PBEsol ΔSCF on r²SCAN+rVV10 geometries gives a surface Ir atom (bonded to 9 Ir, and to Cl of the adsorbate; 1.2 Å below the adsorbate-free surface's top heavy atom) beside intact adsorbed GeCl4 on p(2×2)-O/Ir(111) (0.25 ML, fcc hollow) (at a coverage of 0.98/nm²) (remark: its lab check passed, but had no case like this; at best metastable, as a reacted form is lower) an Ir 4f7/2 core-level binding energy (CLBE, Fermi-level reference, aligned to one measured peak) of 60.50 eV and a XPS chemical shift of Ir 4f7/2 from the substrate component of -0.31 eV.